Calculated properties

DFT-r2SCAN gives NbFe2B4 in Immm a r2SCAN saturation magnetization μ_0M_s of 0.00 T.
DFT-r2SCAN predicts that TaFe₄ in I4/mmm has a r2SCAN saturation magnetization μ_0M_s of 0.00 T.
DFT-r2SCAN gives MnCuPo₂ in P4/nmm a r2SCAN saturation magnetization μ_0M_s of 0.00 T.
DFT-r2SCAN gives CrPoI in C2/m a r2SCAN saturation magnetization μ_0M_s of 0.00 T.
DFT-r2SCAN gives Fe₄Os in I4/mmm a r2SCAN saturation magnetization μ_0M_s of 0.00 T.
DFT-r2SCAN predicts that cobalt(II) telluride (CoTe) in P4/nmm has a r2SCAN saturation magnetization μ_0M_s of 0.00 T.
DFT-r2SCAN gives Fe₅B₃ in I4/mcm a r2SCAN saturation magnetization μ_0M_s of 1.86 T.
DFT-r2SCAN predicts that FeCo3 in P4/mmm has a r2SCAN saturation magnetization μ_0M_s of 2.24 T.